Simulation summary

Q: What does r²SCAN+rVV10 give for a shorted capacitor of tetragonal (P4mm) PbZr0.5Ti0.5O3 (001) between Au(001) electrodes (16 cation planes thick, ending in (Zr,Ti)O2 below and PbO above, ordered alloy, fcc Au strained to fit the film, abrupt single-domain model) (remark: not checked against measurements)?
A: The energy difference between the polarities (polarized up minus down) is -0.64 J/m² and the voltage on the top electrode that makes both polarities equally stable (to first order) is 0.46 V.